DFT results

N12 predicts that ordered Sc0.5In0.5N (11-20) in P3m1, #156 (8.9 Å slab) has a valence band maximum below the vacuum level of 4.2 eV.
HSE12s+SOC gives Pt4MgGa5 in Cm a density of electronic states g(E) within roughly 0.4 eV on either side of the Fermi level of 0.220 states/eV per atom.
LDA predicts that a neutral Ti antisite on the Al site in AlGaTi in I41/amd, #141 (cell size N_atoms = 24) has a density of electronic states g(E) within roughly 0.4 eV on either side of the Fermi level of 0.568 states/eV per atom.
r2SCAN gives Rh3Lu3Li2NaSb3 in Imm2, #44 a S-wave velocity of the polycrystalline material of 2.361 km/s and a θ_D from elastic constants of 299.4 K.
PBEsol gives Pd-site Li in PdSr2 in I4/mmm, #139 (site fraction 1/9) a substitutional energy of 1.3 eV.
PBEsol gives a neutral missing Nb atom in NbTiBa2O6 in Fm-3m, #225 (cell size N_atoms = 40) a density of electronic states g(E) within roughly 0.4 eV on either side of the Fermi level of 0.209 states/eV per atom.
TASK gives Cu7Ag in Cmmm, #65 a density of electronic states g(E) within roughly 0.4 eV on either side of the Fermi level of 0.260 states/eV per atom.
r2SCAN predicts that a neutral Tl interstitial in ThTl2F6 in P-62m (27-atom cell) (remark: doubtful: the k-mesh, or the interpolation on it, may be too coarse) has a M_tot per cell of 0.333 μ_B and a highest spin moment of any atom of 0.041 μ_B.
PBEsol predicts that Al-site Si (4-fold site) in Al4PtRu in R-3m, #166 (site fraction 1/16) has a density of electronic states g(E) within roughly 0.4 eV on either side of the Fermi level of 0.436 states/eV per atom.
r2SCAN gives a neutral missing Au atom in AuCaF4 in I4/mcm, #140 (24-atom supercell, elemental reference states) (remark: doubtful) an E_form of 0.3 eV.
PBEsol gives Sc7TiMo2Al6 in C2 a mean Sc–neighbor distance (14 nearest neighbors) of 3.069 Å and a mean Ti–neighbor distance (14 nearest neighbors) of 3.006 Å.
PBEsol predicts that Cd-site Zr in B1 cadmium selenide (site fraction 1/27) has a substitutional energy of -2.4 eV.